{"formula": "CuBe", "sg": "Pm-3m", "xc": "DFT-PBEsol", "remark": "not checked against measurements", "squared Drude plasma energy [eV²]": 90.4}
{"formula": "CsCl-type PdIn", "xc": "r²SCAN + SOC", "remark": "not checked against measurements", "squared Drude plasma energy [eV²]": 63.6}
{"formula": "Ca2MgPt2", "sg": "Immm", "xc": "r²SCAN + SOC", "remark": "not checked against measurements", "squared Drude plasma frequency (ħω_p)² along a [eV²]": 26.1, "square of the intraband plasma energy along the b axis [eV²]": 21.8, "squared Drude plasma frequency (ħω_p)² along c [eV²]": 16.1}
{"formula": "LiRuIn2", "sg": "Fm-3m", "xc": "RPBE", "remark": "not checked against measurements", "squared Drude plasma energy [eV²]": 32.4}
{"formula": "Ru2NbAl", "sg": "Fm-3m", "xc": "DFT-r2SCAN", "remark": "not checked against measurements; it has a gap in HSE06, so may be no metal", "squared Drude plasma energy [eV²]": 0.744}
{"formula": "Ti2InC", "sg": "P63/mmc", "xc": "RPBE", "remark": "not checked against measurements", "squared Drude plasma frequency (ħω_p)² along a [eV²]": 15.7, "squared Drude plasma frequency (ħω_p)² along c [eV²]": 2.96}
{"formula": "CaCu4In", "sg": "No. 216", "xc": "DFT-PBEsol", "remark": "not checked against measurements", "squared Drude plasma energy [eV²]": 25.9}
{"formula": "Pt2Al3", "sg": "No. 164", "xc": "DFT-r2SCAN", "remark": "not checked against measurements", "squared Drude plasma frequency (ħω_p)² along a [eV²]": 36.8, "squared Drude plasma frequency (ħω_p)² along c [eV²]": 18.6}